Crystal	Space group	Functional	Result
SiO<sub>2</sub>	R-3	r²SCAN	mean net atomic charge of Si from Bader analysis 3.37 e; mean net atomic charge of O from Bader analysis -1.68 e
V<sub>3</sub>CrLi<sub>2</sub>O<sub>8</sub>	C2/c	r²SCAN+U	net spin moment 0.07 μ_B/atom
chalcocyanite (CuSO<sub>4</sub>)	-	r²SCAN shifted to the HSE06 gap	direct optical absorption onset E<sub>onset</sub> at 1 μm⁻¹ 3.94 eV; theoretical blueshift of the absorption onset from the bandgap 0.12 eV; direct optical absorption onset E<sub>onset</sub> at 10 μm⁻¹ 3.99 eV; α<sub>direct</sub> at λ = 589 nm 0.00 per μm; ideal solar cell efficiency for a 0.5 μm thick absorber with direct absorption only 0.0 %
SnCa	Cmcm	r²SCAN	formation energy per atom -0.74 eV per atom